Simulation summary

## L1₀-ordered AuAg, uniaxial [100] strain of +1.5%
MACE-MPA-0 (machine-learned potential) results
minimum optical phonon frequency ω_min at the Γ point (imaginary modes negative): 88.11 cm⁻¹